DFT results

With GGA-PBE, we obtain for a (111) slab of ordered Mg$_{0.5}$Cd$_{0.5}$Ag in Fm-3m, no. 225 a surface energy of 0.93 J/m².

With r²SCAN, we obtain for Li$_5$N$_3$Si in C2/m, no. 12 a formation energy of -0.90 eV per atom.